Calculated properties

We ran DFT (LDA) on polar orthorhombic (Pca21) ZrO₂ with Ho on 12.5% of the cation sites and compensating vacancies on 3.12% of the O sites (zero pressure, one Zr₂₈Ho₄O₆₂ SQS) (remark: not checked against measurements; a more distorted form of the stress-free polar phase is lower) and found that its bulk modulus (Voigt–Reuss–Hill average) is 219 GPa and its VRH shear modulus is 89 GPa.

When Ti-alloyed polar Pca2₁ Hf₀.₂₅Zr₀.₇₅O₂ with Ti on 3.12% of cation sites (zero pressure, one Zr₂₄Hf₇TiO₆₄ SQS) is calculated with r²SCAN+rVV10 (remark: not checked against measurements), the bulk modulus (Voigt–Reuss–Hill average) is 204 GPa and the VRH shear modulus is 110 GPa.

When polar orthorhombic (Pca21) ZrO2 with Ge on 3.12% of the cation sites and Ce on 3.12% of the cation sites (stress-free, one quasi-random Zr30GeCeO64 cell) is calculated with DFT (LDA) (remark: not checked against measurements), the bulk modulus (Voigt–Reuss–Hill average) is 218 GPa and the VRH shear modulus is 103 GPa.

When Ge,Ce-codoped polar orthorhombic Hf₀.₅Zr₀.₅O₂ (Pca2₁) with 6.25% Ge and 6.25% Ce on the cation sites (zero pressure, one Hf₁₄Zr₁₄Ge₂Ce₂O₆₄ SQS) is calculated with DFT (LDA) (remark: not checked against measurements; uncertain, as one strain is very soft), the bulk modulus (Voigt–Reuss–Hill average) is 212 GPa and the VRH shear modulus is 96 GPa.